DFT results

Crystal  Space group  Case  Theory  Remark  Work function [eV]  lab value
orthorhombic Ti2CSi (010)  Pmc21, orthorhombic  film 4.7 angstroms in thickness  DFT (PBEsol)  -  4.42  -
Ni2Cu3Al5  Cm  (010) surface, 8.0 Å film  PW91  -  4.57  -
trigonal Hf2ZrC3 (10-10)  P-3m1, trigonal  film 5.7 angstroms in thickness  optB88-vdW  -  4.31  -
LiMg2  P63/mmc  (0001) surface, 7.6 Å film  PBE+D3(BJ)  -  3.83  -
LiHg3  P63/mmc  (0001) surface, 7.2 Å film  r2SCAN meta-GGA  -  3.93  -
tetragonal NiCuAl (100)  I4mm, tetragonal  film 5.8 angstroms in thickness  DFT-LDA  -  4.58  -
trigonal PtCuGaAs (11-20)  P3m1, trigonal  film 3.8 angstroms in thickness  DFT (PBE)  -  4.50  -
orthorhombic TaWN2 (100)  Imm2, orthorhombic  film 8.7 angstroms in thickness  DFT (PBEsol)  -  4.51  -
Ru  -  (111) film, about 11 Å thick  r2SCAN meta-GGA  -  4.93  -
gupeiite (Fe3Si)  -  (110) slab, film 5.9 angstroms in thickness  DFT (PBE)  -  4.76  -
trigonal ReSSe  P-3m1, trigonal  freestanding sheet, 1-layer  DFT (PBEsol)  doubtful  4.06  -
ZrSnTe4  -  neutral V_Te defect (next to 2 Sn and 1 Zr) in a sheet, calculated in a cell of 36 atoms  DFT (PBE)  -  5.11  -
HfTa2Ge2Si4  -  (001)-cut slab, around 13 Å in thickness, indices relative to the ordered structure's axes  DFT-LDA  -  4.49  -
LaCu2Si2  I4/mmm  (100) surface, 8.3 Å film  DFT (PBEsol)  -  3.93  -
rhombohedral CoAl (10-10)  R-3m, rhombohedral  film 6.2 angstroms in thickness  r2SCAN meta-GGA  doubtful  4.38  -
MnP-type NiGe (100)  -  film 10.6 angstroms in thickness  r2SCAN+rVV10  -  4.82  -
TiVN2  P4/mmm  (110) surface, 4.1 Å film  DFT (PBEsol)  -  3.17  -
orthorhombic Ca3SnH2 (110)  Cmcm, orthorhombic  film 6.9 angstroms in thickness  r2SCAN meta-GGA  -  2.93  -
rhombohedral Ag4Te3 (10-11)  R-3m, rhombohedral  film 3.6 angstroms in thickness  DFT (PBEsol)  -  5.39  -
FeSb2  -  (010)-cut slab, thickness ≈ 13 Å  DFT (PBE)  -  4.67  -
Cu (001)  -  film 8.9 angstroms in thickness  DFT (PBE)  -  4.52  work function = 4.59 eV (fcc, single crystal, (001) face)
half-Heusler LuNiSb (110)  F-43m, cubic  film 6.6 angstroms in thickness  r2SCAN meta-GGA  -  3.92  -
epsilon-Ag3Sn (100)  -  film 9.8 angstroms in thickness  DFT (PBE)  -  4.38  -
tetragonal TiCoCuAl (110)  P4mm, tetragonal  film 5.9 angstroms in thickness  DFT (PBEsol)  -  4.28  -